I1 Mg1 O6 Tl1 in P312 by MACE-MPA-0 (machine-learned potential) => mean atomic volume 12.8 A^3/atom
BaCaLi2Zn2 in P-3m1 by PBEsol => B0 21 GPa
Sr3Al2As4 in C2/c, +1.5% biaxial strain in the (100) plane by PBEsol (remark: without LO-TO splitting) => highest-frequency Γ mode without LO–TO splitting 337 cm^-1
Cl6 Cs1 Pb2 Rb1 in Pmn21, on the lattice of CsRbPb2Br6 by HSE06 => theoretical lowest direct bandgap 4.506 eV
Co1 Fe2 Ga1 in F-43m by revTPSS => theoretical band gap 0.00 eV
fergusonite LaNbO4, +1.6% uniaxial strain along [001] by r²SCAN => maximum distance from Nb to its first-shell neighbors 1.885 angstrom, average strain perpendicular to the loading direction -0.334 %
Pd2PtSe6 in R-3 by r2SCAN+rVV10 => mean atomic volume 20.2 A^3/atom
O3 Ru1 Sr1 in I4/mcm, +0.5% biaxial strain in the (110) plane by PET-OMat-S (machine-learned potential) (remark: without LO-TO splitting) => highest-frequency Γ mode without LO–TO splitting 617 cm^-1
MoInOCl4 in C2 by r2SCANh => theoretical band gap 1.09 eV
N1 S1 Sc2 in P63/mmc by LDA => DOS within ~0.2 eV of EF 0.383 states/eV per atom
Sn4SSeTe2 in R3m by PET-OMat-S (machine-learned potential) => mean atomic volume 29.6 A^3/atom
B3 Ga1 P4 in P3m1 by HSE06 => enthalpy of formation -0.27 eV atom⁻¹
C1 Co1 Y2 Zn1 in P4/mmm by PBEsol => B0 112 GPa
Bi1 Se3 Si1 in P-31m, on the lattice of SiBiTe3 by rVV10 (remark: without LO-TO splitting) => highest-frequency Γ mode without LO–TO splitting 509 cm^-1
P2 Ru3 Ti2 in R3m by PET-MAD-S 1.6 (machine-learned potential) => mean atomic volume 14.2 A^3/atom
CaAgZn2Al in Imm2, on the lattice of SrAgZn2Al by PBEsol => EPC constant λ 0.619, electron MFP at 300 K 6.124 nm
O in P42/mnm, at 4.5 GPa by HSE06+D3 => theoretical band gap 2.93 eV
Li2ClBr in P-4m2 by HSE06 => unit cell dimension a 4.015 angstrom, cell parameter along the c axis 5.650 angstrom, ρ 2.356 g/cm³, average nearest-neighbour interatomic distance 2.426 angstrom, mean interatomic distance between lithium and its 4 nearest neighbouring atoms 2.456 angstrom
ordered Ba0.5Sr0.5Bi5 in C2/m, +4.5% shear strain between [010] and [100] by PBEsol (remark: doubtful) => E(ε) − E(0) 2.726 meV per atom
La2AsTe in R-3m by SevenNet-l3i5 (machine-learned potential) => mean atomic volume 32.3 A^3/atom
Hf2ZrIr6Pt3 in C2/m, +1.5% biaxial strain in the (001) plane, other dimensions held by r²SCAN => DOS within ~0.4 eV of EF 0.504 states/eV per atom, E(ε) − E(0) 14.51 meV per atom, half-trace of the in-plane stress tensor (compression negative) 9.533 GPa
Ag1 Al1 Pd1 Pt1 in P4mm by r2SCAN+SOC (remark: doubtful: it includes the strain energy of another functional's geometry) => enthalpy of formation -0.65 eV atom⁻¹
Ag4 Cs1 K1 Rb2 Te4 in C2/m by PET-OMAD-S (machine-learned potential) => mean atomic volume 33.7 A^3/atom
S1 Se2 Te1 Zn4 in Pmm2 by PBEsol => mean atomic volume 22.8 A^3/atom